Within r2SCAN+U, monoclinic Sr2MnMoO6 is found to have an rms displacement of Mo along the a axis at 298 K of 0.062 Å, a root mean square displacement (RMSD) of Mo along the crystallographic b axis at 298 K of 0.063 Å, an rms thermal displacement of Mo atoms parallel to c at 298 K of 0.064 Å, an rms displacement of O along the a axis at 298 K of 0.093 Å, a root mean square displacement (RMSD) of O along the crystallographic b axis at 298 K of 0.099 Å and an rms thermal displacement of O atoms parallel to c at 298 K of 0.096 Å.